First-principles data

Task: estimate the DFT (r2SCAN) result for TbPtAl [Pnma].
Answer: electrons per atom (filled shells, Tb 5d) 2.1, band centre from the Fermi level (filled shells, Tb 5d) -2.89 eV, electrons per atom (filled shells, Pt 5d) 9.0, band centre from the Fermi level (filled shells, Pt 5d) -4.02 eV, electrons per atom (filled shells, Al 3p) 2.2 and band centre from the Fermi level (filled shells, Al 3p) -3.14 eV

Q: What does r2SCAN+rVV10 give for HfNbTe4 [C2/m]?
A: The electrons per atom (filled shells, Hf 5d) is 3.0, the electrons per atom (filled shells, Nb 4d) is 4.2, the band centre from the Fermi level (filled shells, Nb 4d) is -2.68 eV, the electrons per atom (filled shells, Te 5s) is 1.8, the band centre from the Fermi level (filled shells, Te 5s) is -11.39 eV and the electrons per atom (filled shells, Te 5p) is 4.2.

Q: What does DFT (r2SCAN) give for Zr5GaSn3 [P63/mcm, #193]?
A: The electrons per atom (filled shells, Zr 4d) is 3.1, the band centre from the Fermi level (filled shells, Zr 4d) is -1.65 eV, the electrons per atom (filled shells, Ga 4s) is 1.1, the band centre from the Fermi level (filled shells, Ga 4s) is -6.53 eV, the electrons per atom (filled shells, Ga 4p) is 2.2 and the band centre from the Fermi level (filled shells, Ga 4p) is -2.58 eV.

Task: estimate the DFT (r2SCAN) result for MnPd6Ga3 [P21/m].
Answer: electrons per atom (filled shells, Mn 3d) 5.4, band centre from the Fermi level (filled shells, Mn 3d) -3.48 eV, electrons per atom (filled shells, Pd 4d) 9.3, band centre from the Fermi level (filled shells, Pd 4d) -3.42 eV, electrons per atom (filled shells, Ga 4s) 1.1 and band centre from the Fermi level (filled shells, Ga 4s) -7.34 eV

Task: estimate the r2SCAN+rVV10 result for Rb6MgS4 [P63mc].
Answer: electrons per atom (filled shells, Rb 4p) 6.0, band centre from the valence band top (filled shells, Rb 4p) -10.63 eV, electrons per atom (filled shells, S 3p) 5.4 and band centre from the valence band top (filled shells, S 3p) -0.65 eV

Q: What does r2SCAN+rVV10 give for PtN2Se2 [C2/m, #12]?
A: The electrons per atom (filled shells, Pt 5d) is 8.4, the band centre from the valence band top (filled shells, Pt 5d) is -3.50 eV, the electrons per atom (filled shells, N 2p) is 3.0, the band centre from the valence band top (filled shells, N 2p) is -6.25 eV, the electrons per atom (filled shells, Se 4p) is 4.3 and the band centre from the valence band top (filled shells, Se 4p) is -2.72 eV.

Task: estimate the DFT (r2SCAN) result for Cs2Al2O(AsO4)2 [P-1, #2].
Answer: electrons per atom (filled shells, Cs 5p) 5.9, band centre from the valence band top (filled shells, Cs 5p) -5.70 eV, electrons per atom (filled shells, Al 3p) 0.7, band centre from the valence band top (filled shells, Al 3p) -3.40 eV, electrons per atom (filled shells, As 4s) 0.5 and band centre from the valence band top (filled shells, As 4s) -8.36 eV

Task: estimate the r2SCAN+rVV10 result for LaCeH2Cl4 [P-6m2, #187].
Answer: electrons per atom (filled shells, La 5d) 1.6, electrons per atom (filled shells, La 4f) 0.2, band centre from the valence band top (filled shells, La 4f) -3.38 eV, electrons per atom (filled shells, Ce 5d) 1.7, electrons per atom (filled shells, Ce 4f) 1.2 and band centre from the valence band top (filled shells, Ce 4f) -0.30 eV

Q: What does r2SCAN+rVV10 give for InSb2Se [P21/m, #11]?
A: The electrons per atom (filled shells, In 5s) is 1.2, the band centre from the Fermi level (filled shells, In 5s) is -5.44 eV, the electrons per atom (filled shells, In 5p) is 1.6, the electrons per atom (filled shells, Sb 5s) is 1.7, the band centre from the Fermi level (filled shells, Sb 5s) is -9.14 eV and the electrons per atom (filled shells, Sb 5p) is 3.2.

Q: What does DFT (r2SCAN) give for CrPt9Al2 [P4/mmm, #123]?
A: The electrons per atom (filled shells, Cr 3d) is 4.9, the band centre from the Fermi level (filled shells, Cr 3d) is -1.98 eV, the electrons per atom (filled shells, Pt 5d) is 8.9, the band centre from the Fermi level (filled shells, Pt 5d) is -3.67 eV, the electrons per atom (filled shells, Al 3p) is 2.1 and the band centre from the Fermi level (filled shells, Al 3p) is -5.12 eV.

Task: estimate the DFT (r2SCAN) result for Mg2[B2O4(OH)](OH) [P21/c].
Answer: electrons per atom (filled shells, H 1s) 0.3, band centre from the valence band top (filled shells, H 1s) -5.65 eV, electrons per atom (filled shells, B 2p) 1.1, band centre from the valence band top (filled shells, B 2p) -4.45 eV, electrons per atom (filled shells, O 2p) 5.1 and band centre from the valence band top (filled shells, O 2p) -2.54 eV

Q: What does DFT (r2SCAN) give for Y11Fe4Ga9 [Cmmm]?
A: The electrons per atom (filled shells, Ga 4p) is 2.3 and the band centre from the Fermi level (filled shells, Ga 4p) is -1.99 eV.